Calculated properties

With r²SCAN, we obtain for Ta-site Mo in amorphous Ta₃₆Si₁₄N₅₀ (mean over sites) (remark: not checked against measurements; a learned potential made the glass; only 1 site gave a value) a substitution energy with bulk Mo and bulk Ta as reference states of 0.67 eV.
Calculations on an O atom (neighbours Zn at 1.84 Å (which has 3 O), Zn at 2.01 Å (5 O), In at 2.18 Å (6 O), In at 2.22 Å (6 O); 3.13 Å from the defect) at an O vacancy (charge +2; the missing O was bonded to 1 Ga and 2 Zn; nearest metals Zn at 2.4 Å, Zn at 2.5 Å, Ga at 2.7 Å, In at 2.9 Å and Ga at 3.4 Å) in amorphous In-Ga-Zn-O (In:Ga:Zn = 5:1:3) (1 eV broadening, energy scale calibrated to ZnO's measured peak) with r2SCAN with a full core hole (remark: not checked against measurements; a learned potential made the glass) yield a cross section at the 1st of 3 maxima in the O K-edge NEXAFS spectrum of 0.75 Mb, an O K-edge absorption cross section at the 2nd of 3 peaks of 0.91 Mb and an absolute height of the 3rd of 3 oxygen K-edge absorption peaks of 0.67 Mb.
With PBEsol ΔSCF on r2SCAN+rVV10 geometries, we obtain for a C atom (in C10H10Ni; bonded to H, 2 C and Ni; one of 8 alike) of reacted NiCp2 (inserted into a surface Si-Si bond) on Si(100)-(2×1):H with H–Si–Si–H dimers (coverage 0.85 per nm²) (remark: its lab check passed, but had no case like this; other products may be lower) a C 1s core-level binding energy (CLBE, from the surface's pre-adsorption vacuum level, aligned to one measured peak) of 289.29 eV.
Calculations on a lone platinum (Pt) atom on free-standing pristine graphene, lattice stretched 2% in both in-plane directions with HSE06+rVV10 on r2SCAN+rVV10 geometries (remark: the same calculation in r2SCAN+rVV10 missed its lab check) yield a binding energy at the most stable site, relative to the free atom (positive = bound) of 1.75 eV and an energy at the penetration transition state, referenced to the free atom of 7.60 eV.
Calculations on O vacancy close to the GaN(0001)/Al₂O₃ interface (4.7 Å into the amorphous Al2O3 from interface 2, the N face, (000-1), of GaN against Al2O3, at a site bonded to 3 Al) with HISS (remark: one site in one model; includes a wider rearrangement of the stack; a lower structure may be missing; the same calculation in HSE06 missed its lab check) yield an effective correlation energy U_eff at charge state +1 of 0.29 eV.
With r2SCAN+rVV10, we obtain for the etch step *ZrCl + *O + HCl(g) → *ZrCl-Cl + *O-H (HCl splitting its H-Cl bond; once the site has reacted with 1 HCl) on clean (1̄11)-oriented slab of monoclinic ZrO₂ (1.33 nm² cell) a difference in zero-point vibrational energy between the product and the separated reactants of 0.14 eV.
Calculations on the reaction Ta(N(CH3)2)5(g) + 3 Al(C2H5)3(g) → Al3Ta(s) + 5 CH3NCH2(g) + 9/2 C2H4(g) + 9/2 C2H6(g) + 5/2 H2(g) with optB88-vdW//rev-vdW-DF2 (remark: this method missed its lab check, putting depositions too far uphill) yield a ΔE_rxn (electronic) of 6.96 eV, a reaction free energy at 200 °C with each gas at 1 bar of -2.26 eV, a reaction free energy at 300 °C with each gas at 1 bar of -3.95 eV and a reaction free energy at 400 °C with each gas at 1 bar of -5.63 eV.
Calculations on ruthenium interstitial in amorphous MgSiO₃ (charge +3, Fermi level at mid-gap, mean over cells' lowest sites) with HSE06 on r2SCAN geometries (remark: not checked against measurements; a learned potential made the glass) yield a solution energy relative to an isolated Ru atom of -1.43 eV.
Calculations on substitutional silicon on the aluminum site neighboring a hydrogen interstitial in sapphire (Al₂O₃) (charge +1, spin 1/2, about C1 symmetry, nucleus: O with 4 Al at 1.85 to 2.00 Å and 1 H at 2.03 Å, 2.03 Å from the atom with the most spin) with HSE06 (remark: this charge is never the stable one) yield a ¹⁷O isotropic hyperfine coupling constant of -41.0 MHz, an anisotropic ¹⁷O hyperfine coupling constant b (A∥ = a + 2b) of -9.96 MHz, a ¹⁷O C_Q of 2.26 MHz, an EFG asymmetry parameter η of 0.52, a net unpaired spin inside the atomic Voronoi polyhedron of 0.054 electrons and a s-orbital spin population in the atom's PAW sphere of 0.005 electrons.
Calculations on the reaction Si(nBu)(OH)3 → C4H11O3Si* + H* (by C-H scission; Si(nBu)(OH)3 = butyltrihydroxysilane) on bare copper(111) (0.88 nm² cell) with r2SCAN+rVV10 (remark: this method missed its lab check on barriers; crowded by its periodic images) yield an activation barrier relative to the adsorbed state of 1.43 eV and a saddle-point energy relative to the isolated reactants of 0.31 eV.
Calculations on wurtzite AlN in which Be replaces 18.8% of the cations and 6.25% of the N sites are left vacant for charge compensation (stress-free, one quasi-random Al39Be9N45 cell, single domain) with GGA-PBEsol (remark: not checked against measurements) yield a piezoelectric tensor element e33 of 1.47 C/m2, a piezoelectric tensor element e31 of -0.54 C/m2, a piezoelectric tensor element e15 of -0.27 C/m2 and an e31,eff of a substrate-clamped thin film of -1.04 C/m2.
With rev-vdW-DF2, we obtain for the reaction MoO(acac)2(OH)* → MoO(acac)2* + OH* on Mo(110) (acac: acetylacetonate) (remark: this method missed its lab check) an E_TS − E_IS, with the adsorbed reactant as initial state of 0.72 eV.
Calculations on a free-standing (-111) film of 2 cation layers cut from monoclinic (P21/c) HfO2 (in-plane lattice relaxed, with areas as cut, bare) with HSE06 on r2SCAN+rVV10 geometries (remark: not checked against measurements; the k-mesh can miss a band edge) yield a VBM depth below the mean vacuum level of the two faces of 7.94 eV, a mean of the top- and bottom-surface EAs of 2.07 eV and a computed bandgap (counting any surface states) of 5.9 eV.
With ωB97M-V/SMD//B3LYP-D4, we obtain for the cleavage of the Si–O bond by aqueous F⁻ in the Si(OH)₃-OSi(OSiH₃)₃ cluster model of SiO₂ (3 further explicit waters, etchant at 1 mol/L, associative path) (remark: this method missed its lab check) an electronic part (gas phase) of the Gibbs activation barrier at 25 °C of -120.7 kJ mol⁻¹, a solvation part of ΔG_act (continuum model, T = 25 °C) of 84.2 kJ mol⁻¹, a ZPE contribution to ΔG‡ at 25 °C of 18.0 kJ mol⁻¹, a thermal enthalpy correction to ΔG‡ (excluding ZPE) at 25 °C of -5.8 kJ mol⁻¹ and an entropic component of the activation free energy (−TΔS, 25 °C) of 68.9 kJ mol⁻¹.
Calculations on substitutional manganese on the gallium site in ZnGaInO₄ (P2/m) (Ga and Zn ordered in rows, charge 0, spin 2, about Cs symmetry, nucleus: Ga with 5 O at 1.90 to 2.08 Å, 3.03 Å from the atom with the most spin) with DD-PBE0 on HSE06 geometries (remark: the isotropic part lacks core polarization) yield a ⁶⁹Ga isotropic hyperfine coupling of 15.7 MHz and an anisotropic part (A∥ − a_iso)/2 of the ⁶⁹Ga hyperfine interaction of 0.98 MHz.
Calculations on decomposition of surface-bound CH₃C to surface CH₃ and a C adatom on Si-terminated tetragonal WSi₂(112) with harmonic transition-state theory on r2SCAN+rVV10//rev-vdW-DF2 (remark: the same calculation in rev-vdW-DF2 missed its lab check on barriers) yield a log10 k_f(200 °C) in s⁻¹ of -11.8, a log10 k_f(300 °C) in s⁻¹ of -7.4 and a log10 k_f(400 °C) in s⁻¹ of -4.3.
Calculations on a C atom (bonded to 3 H and C) of intact adsorbed BuSH on bare, unpassivated (001) surface of the C54 polymorph of TiSi₂ (coverage 0.64 per nm²) with PBEsol ΔSCF on r2SCAN+rVV10 geometries (remark: its lab check passed, but had no case like this; the thin slab distorts; the surface is metastable, as it has a lower form) yield a C 1s core-level binding energy (CLBE, Fermi-level reference, aligned to one measured peak) of 285.35 eV.
With rev-vdW-DF2, we obtain for Ni(CH2CHCH2)Cp adsorbed on Al/Ni-terminated NiAl(110) precovered with 12.8 Al per nm² (0.94 nm² cell) (remark: this method missed its lab check on clean surfaces) a formation energy (against Ni(CH2CHCH2)Cp(g)) of -0.77 eV.
Calculations on a vacant hafnium site neighboring a hydrogen interstitial in zircon-type HfSiO₄ (charge -1, C1 symmetry, atom: the defect's H, with 1 O as neighbours) with r²SCAN (remark: further local modes may be missing) yield a H···O distance to the nearest acceptor that the O–H bond points toward of 2.1 Å, a donor–acceptor distance d(O···O) for the closest acceptor faced by O–H of 2.88 Å and an angle at H between the donor O and the nearest acceptor (O) that the O-H group faces of 136 degrees.
With harmonic transition-state theory on RPBE//rev-vdW-DF2, we obtain for the reaction H2* + Cl* → HCl* + H* on Ru(0001) precovered with 6.9 Cl per nm² (1.02 nm² cell) (remark: an adsorbed state may be short-lived) a base-10 logarithm of the per-site reverse rate constant in s⁻¹ at 300 °C and unit coverages of 0.9.
With r²SCAN, we obtain for an In atom (neighbours O at 2.13, 2.14, 2.16 and 2.17 Å; H at 1.84 Å; nearest metal In at 3.17 Å; 1.84 Å from the defect) at an O vacancy holding two H (charge 0; as two H on metals; the missing O was bonded to 4 In; nearest metals In at 2.2 Å, In at 2.2 Å, In at 2.2 Å, In at 2.3 Å and In at 3.7 Å) in amorphous In-Ga-Zn oxide (In:Ga:Zn = 4:1:1) (remark: not checked against measurements; a learned potential made the glass; includes a lasting rearrangement of the glass; with the core hole its sign may differ) an initial-state In 1s binding energy relative to the average for indium in the defect-free film of 0.57 eV and an initial-state contribution to the In 1s binding energy shift, referenced to the same atom with no defect present of 0.27 eV.
Calculations on the gas-phase protolysis Pt(MeCp)(CH3)3 + HCOOH → Pt(HCOO)(CH3)3 + MeCpH (MeCpH: 1-methylcyclopentadiene) with ωB97M-V//ωB97X-D3(BJ) (remark: this method missed its lab check on activation energies) yield an activation enthalpy at 298 K relative to the separated reactants on the singlet surface of 73.8 kJ mol⁻¹.
With LAK on r2SCAN geometries, we obtain for a Ga atom (bonded to 5 O; 3.72 Å from the defect) at interstitial H (charge -1; as H on metal; nearest metals Ga at 1.6 Å, Ga at 2.1 Å, Ga at 2.8 Å, Ga at 2.8 Å and Ga at 3.5 Å) in Ga₂O₃ in the amorphous phase (remark: such values missed their lab check; a learned potential made the glass; usually not the lowest form at this charge) a C_Q(⁷¹Ga) of -8.7 MHz.
Calculations on an isolated system of one neutral manganese atom and one neutral iron atom (lowest electronic state found, relative to the separate atoms) with scalar-relativistic LDA (remark: not checked against measurements) yield an interaction energy ΔE_int at 0.2 Å of 11789.8 eV, an interaction energy ΔE_int at 0.25 Å of 7137.9 eV, an interaction energy ΔE_int at 0.3 Å of 4573.1 eV, an interaction energy ΔE_int at 0.35 Å of 3093.5 eV, an interaction energy ΔE_int at 0.4 Å of 2189.4 eV and an interaction energy ΔE_int at 0.45 Å of 1558.6 eV.